Computed values

compound; case; theory; remark; 0 K thermochemical threshold energy [eV]
gas-phase dissociative electron attachment e⁻ + SiF3(acac) → SiF3⁻ + acac; acac: acetylacetonato; B2GP-PLYP-D3(BJ)//ωB97X-D3(BJ); not checked against measurements; 2.49
dissociative electron attachment to gas-phase SO2H2 yielding H⁻ and HSO2; -; PBE0-D3(BJ)//ωB97X-D3(BJ); not checked against measurements; 2.25
gas-phase dissociative ionization e⁻ + TiPhCl3 → TiPhCl2⁺ (rearranged) + Cl + 2 e⁻; -; PBE0-D3(BJ)//ωB97X-D3(BJ); not checked against measurements; 11.63
gas-phase dissociative attachment (e + CF3CH2OH → OH⁻ + CF3CH2); parent molecule: 2,2,2-trifluoroethanol; B2GP-PLYP-D3(BJ)//ωB97X-D3(BJ); not checked against measurements; 2.19
the gas-phase dissociative electron attachment e⁻ + InCl2(NC4H8) → InCl(NC4H8)⁻ + Cl; ligand: pyrrolidino; B2GP-PLYP-D3(BJ)//ωB97X-D3(BJ); not checked against measurements; 1.09
gas-phase dissociative electron attachment e⁻ + AlMe2(OH2) → AlMe(OH2) + CH3⁻; -; B2GP-PLYP-D3(BJ)//ωB97X-D3(BJ); not checked against measurements; 2.13
gas-phase ion-pair formation e⁻ + EtCOMe → CH3CO⁺ + C2H5⁻ + e⁻; parent molecule: 2-butanone; r2SCAN-D4//ωB97X-D3(BJ); not checked against measurements; 10.73
gas-phase dissociative ionization e⁻ + n-C3F7OCH3 → CH3OCF2CFCF3⁺ (rearranged) + F + 2 e⁻; parent molecule: heptafluoropropyl methyl ether; ωB97M-V//ωB97X-D3(BJ); -; 12.54
the gas-phase dissociative electron attachment e⁻ + SeOF4 → SeOF3 + F⁻; -; r2SCAN-D4//ωB97X-D3(BJ); not checked against measurements; -0.35
reaction SiH2Cl(g) + e⁻ → SiH2⁻(g) + Cl(g); -; CCSD(T)//ωB97X-D3(BJ); not checked against measurements; 2.56
the gas-phase ion-pair formation e⁻ + In(SiH3)3 → In(SiH3)2⁺ + SiH3⁻ + e⁻; -; B2GP-PLYP-D3(BJ)//ωB97X-D3(BJ); not checked against measurements; 7.29
gas-phase dissociative electron attachment e⁻ + SnH2(tBu) → SnH(tBu) + H⁻; -; B2GP-PLYP-D3(BJ)//ωB97X-D3(BJ); not checked against measurements; 1.43